Computed values

[r2SCAN+rVV10] bismuth gallium selenide BiGa2Se4 (P4/nnc, no. 126): energy separation ΔE to the next valence band = 0.00 eV
[r2SCAN shifted to the HSE06 gap] calcium cerium plutonium phosphide Ca3Ce2PuP6 (C2/m, no. 12): calculated onset–gap separation (E_onset − E_gap) = 0.21 eV, direct optical absorption onset E_onset at 10 μm⁻¹ = 1.30 eV, α at 589 nm (direct transitions only) = 48 per μm, ideal PCE at 0.5 μm absorber thickness (direct transitions only) = 23.2 %
[HSE06] barium tungsten nitride Ba3WN4 (Pmn2_1, no. 31): calculated energy gap = 2.5 eV
[r2SCAN+rVV10] cesium lanthanum neptunium telluride Cs3La2NpTe6 (C2/m, no. 12): neptunium 5f occupation number per atom = 4.2, occupied Np 5f band centre relative to the VBM = -0.45 eV, tellurium 5s occupation number per atom = 1.7, occupied Te 5s band centre relative to the VBM = -10.36 eV, tellurium 5p occupation number per atom = 4.8, occupied Te 5p band centre relative to the VBM = -1.83 eV
[r²SCAN] VMoCoPt intermetallic (Pmmm, no. 47): logarithmic derivative of the magnetic moment with respect to volume = 3.22, hydrostatic bulk modulus = 237 GPa
[r²SCAN] Mg3Ag2Sn (P4/mmm): Ag 4d contribution to N(EF) in states per eV per Ag atom = 0.027, Sn 5s contribution to N(EF) in states per eV per Sn atom = 0.097, Sn 5p contribution to N(EF) in states per eV per Sn atom = 0.51
[r2SCAN shifted to the HSE06 gap] Li6NClF2 (C2/m): n∞ = 1.69, high-frequency relative permittivity = 2.85, optical constant n at 589 nm = 1.75, optical birefringence (λ → ∞) = 0.078, Δn(589 nm) = 0.107, Abbe number = 13
[r²SCAN] Ti2Ir3Sn2 intermetallic (R3m, no. 160): Fermi-level DOS including spin-orbit effects = 0.73 per eV per atom
[r²SCAN] Ta4WCr (P4/mmm): total magnetic moment per atom = 0.0 μB/atom
[r²SCAN] Mn4GaGeC2 (P-6m2): magnitude of the Ge quadrupole coupling constant = 69.9 MHz, highest pure quadrupole resonance frequency of germanium = 11.6 MHz, principal EFG component Vzz at the C site = 0.59 ×10²¹ V/m², EFG asymmetry (C) = 0.00
[r²SCAN] lithium rhenium hydride Li3ReH8 (I-42m, no. 121): mean atomic volume = 8 Å³/atom
[r²SCAN] scandium iridium platinum silicide Sc2IrPt3Si4 (P-4m2, no. 115): ε″ (interband, 3 eV) = 15, ε″ (interband, 5 eV) = 8.4
[r²SCAN] neodymium manganese germanide NdMn2Ge2 (I4/mmm, no. 139) (remark: 4f levels left out): calculated energy gap = 0.0 eV
[r2SCAN+U] CuMgAuO4 (Imma): magnitude of the Mg quadrupole coupling constant = 1.72 MHz, highest pure quadrupole resonance frequency of magnesium = 0.478 MHz
[r²SCAN] Sc2CoIO8 (Cmmm, no. 65): principal EFG component Vzz at the Co site = 3.69 ×10²¹ V/m², EFG asymmetry (Co) = 0.94, magnitude of the Co quadrupole coupling constant = 37.5 MHz, highest pure quadrupole resonance frequency of cobalt = 7.27 MHz, principal EFG component Vzz at the Sc site = 2.59 ×10²¹ V/m², EFG asymmetry (Sc) = 0.71
[r2SCAN+U+rVV10 shifted to the HSE06 gap] barium manganese chloride Ba2MnCl6 (P2_1/c, no. 14): n(589 nm) at 18° from the a axis = 1.78, refractive index at 589 nm at 51° to the c axis = 1.80, nb(589 nm) = 1.80
[r²SCAN] LaCuAgSn2 (I-4m2): first-neighbor distance r(Ag–Sn) = 2.68 Å, first-neighbor distance r(Cu–Sn) = 2.68 Å, first-neighbor distance r(La–Sn) = 3.49 Å
[r²SCAN] CsRb3Au4 (R-3m): first-neighbor distance r(Rb–Au) = 3.52 Å, first-neighbor distance r(Cs–Au) = 3.61 Å
[r2SCAN + SOC] Co4Al intermetallic (I4/m, no. 87): orbital moment of Co for c-axis magnetisation = 0.063 Bohr magnetons, orbital moment μL of Co for spins parallel to the a axis = 0.063 Bohr magnetons
[r²SCAN] Y2IrPd3Ga4 intermetallic (P-4m2, no. 115): avg. Bader charge (Y) = 1.82 e, avg. Bader charge (Ir) = -1.22 e, avg. Bader charge (Pd) = -1.07 e, avg. Bader charge (Ga) = 0.20 e
[r²SCAN] Ca3LaZn8 intermetallic (R3m, no. 160): real dielectric function ε1(633 nm) = -17, imaginary part of the dielectric constant at a wavelength of 633 nm = 13
[r²SCAN] ZrTa2Fe3 intermetallic (P4/mmm, no. 123): formation enthalpy = -0.1 eV/atom
[r²SCAN] HfTaMn (Imma): local magnetic moment on Hf = -0.39 Bohr magnetons, local magnetic moment on Ta = -0.42 Bohr magnetons, local magnetic moment on Mn = 2.09 Bohr magnetons
[r²SCAN] Ca2Zn3Ga5 intermetallic (Ibam, no. 72): formation enthalpy = -0.4 eV/atom
[r²SCAN] Ca2CuZn7 intermetallic (P-4m2, no. 115): single-crystal elastic constant C11 = 64.6 GPa, single-crystal elastic constant C12 = 57.5 GPa, single-crystal elastic constant C13 = 65.4 GPa, single-crystal elastic constant C33 = 79.3 GPa, single-crystal elastic constant C44 = 22.6 GPa, single-crystal elastic constant C66 = 27.6 GPa
[r²SCAN] Ca5Au6Zn intermetallic (Immm, no. 71): calculated energy gap = 0.0 eV
[r²SCAN] CaGe2NbO7 (C2): single-crystal elastic constant C11 = 238 GPa, single-crystal elastic constant C12 = 99.0 GPa, single-crystal elastic constant C13 = 106 GPa, single-crystal elastic constant C22 = 164 GPa, single-crystal elastic constant C23 = 122 GPa, single-crystal elastic constant C33 = 185 GPa
[r²SCAN] Li2GeO3 (Cmc2_1, no. 36): K0 = 76 GPa
[r²SCAN] Cs2CuAsO4 (P21/m): Bader volume averaged over Cs sites = 35.7 Å3, Bader volume averaged over Cu sites = 20.1 Å3, Bader volume averaged over As sites = 7.9 Å3, Bader volume averaged over O sites = 17.5 Å3
[r2SCAN+rVV10] Al3AsSe3 (Cm, no. 8): K0 = 47 GPa
[r2SCAN shifted to the HSE06 gap] SnK2TeO6 (R3, no. 146): no(589 nm) = 1.77, nc(589 nm) = 1.74
[r²SCAN] Y3Ni2Si3 (Cmcm): reflectance dip wavelength = 440 nm, dip reflectance = 41 %